Simulation summary

[r2SCAN meta-GGA] Mn12Si3Ge (Pm-3m): net magnetization = 1.8 μB/atom
[r2SCAN meta-GGA] HfRe2(10-10) slab (P63/mmc), 9.0 Å film (remark: doubtful: it includes the strain energy of another functional's geometry): surface energy σ = 3.1 J/m^2
[r²SCAN+D3(BJ)] TaWN2 (Pmm2), As substituting for N (next to 6 Ta), 1 in 12: electronic DOS in a window of about ±0.4 eV centered on the Fermi energy = 0.362 states/eV per atom
[DFT (PBEsol)] La2BiO2 (I4/mmm), Ba at the La position (Ba_{La}), 1 in 10: unit-cell edge length a = 4.048 Å, lattice parameter c = 14.43 Å, mean dopant–neighbour distance over the 4 closest atoms = 2.586 Å, relative change in volume per atom = 3.748 %
[DFT (PBE)] cubic perovskite KMgF3 (Pm-3m): static relative permittivity = 7; vs measured: static permittivity 5.98
[SevenNet-l3i5 (machine-learned potential)] HfMoN2 (P-6m2): atomic volume = 11 A^3/atom
[r2SCAN meta-GGA] In2GaAl3P6 (Cm), neutral P monovacancy (V_{P}) (site 4 of 4), 36-atom cell, from the pure elements (remark: doubtful: it includes the strain energy of another functional's geometry): formation energy E_f = 3.4 eV
[DFT (PBE)] LaY3P4(100) slab (I4/mmm), 11.6 Å film: surface energy σ = 0.6 J/m^2
[vdW-DF-cx] In2AsP (P-4m2), neutral Cu interstitial, 32-atom cell, from the pure elements (remark: doubtful: it includes the strain energy of another functional's geometry): formation energy E_f = 1.9 eV
[DFT (PBEsol)] TiVS2 (Pmc21), (010) surface, 5.8 Å film: average distance from each atom to its closest neighbor = 2.298 Å, film thickness t from the outermost nuclear positions = 4.734 Å, shortest interatomic distance = 2.255 Å
[r²SCAN+SOC] 2H-indium(III) arsenide(10-10) slab, 11.2 Å film (remark: doubtful: it includes the strain energy of another functional's geometry): surface energy σ = 0.5 J/m^2; vs measured: InAs (F-43m): surface energy 0.43 J/m² (single crystal, (110) face, indentation)
[PET-OMat-S+D3(BJ) (machine-learned potential)] PbMg2IBr5 (Pm): Hill-averaged shear modulus GH = 9.39 GPa, isotropic Young's modulus in the Voigt–Reuss–Hill (VRH) scheme = 23.91 GPa, maximum zone-centre phonon frequency ω_max of the modelled cell = 302.7 cm^-1, mixing energy relative to PbMg2I6 and PbMg2Br6 in the R3m structure = 11.09 meV/atom, Poisson's ratio νH in the Hill approximation = 0.273